Computed values

When YAgTe2 (P-3m1) is calculated with r2SCAN+D3(BJ)-ATM, the effective mass of electrons is 0.50 m₀.